{"compound": "monoclinic Mg2 S4 Se1 Zn3(010) slab", "space_group": "Cm, #8", "system": "3.9-Å-thick slab", "method": "HISS+SOC", "ionization potential (IP) [eV]": 7.35}
{"compound": "hexagonal Ge1 Ni3 Si2 Ti3", "space_group": "P-62m, #189", "method": "HSEsol", "calculated bandgap [eV]": 0.00}
{"compound": "cubic Ag3 Cr1 Se4", "space_group": "P-43m, #215", "system": "zinc at the silver position (ZnAg), 1 out of 12", "method": "r²SCAN", "substitution energy E_sub [eV]": -1.60}
{"compound": "triclinic ordered Zr0.75Ti0.25N", "space_group": "P-1, #2", "system": "neutral zirconium antisite on the titanium site (ZrTi), supercell size: 32 atoms", "method": "HSE06", "average DOS within approximately ±0.4 eV of the Fermi level [states/eV per atom]": 0.311}
{"compound": "tetragonal Rh1 Ta1 Zr2", "space_group": "P4/mmm, #123", "method": "r²SCAN+SOC", "average DOS within approximately ±0.4 eV of the Fermi level [states/eV per atom]": 0.832}
{"compound": "rhombohedral ordered Hf0.25Zr0.75S2", "space_group": "R-3m, #166", "system": "sheet, N = 2 layers", "method": "TASK", "E_vac − E_CBM [eV]": 5.01}
{"compound": "trigonal Pt1 Se8 Sn2 Ta1", "space_group": "P3m1, #156", "system": "phosphorus at the selenium position (PSe) (site 5 of 8), 1 out of 32", "method": "r²SCAN+rVV10", "average DOS within approximately ±0.4 eV of the Fermi level [states/eV per atom]": 0.247}
{"compound": "Sn5Ge10Si", "space_group": "P3m1", "method": "GGA-PBEsol", "lattice parameter a [Å]": 4.179, "cell length c [Å]": 27.69}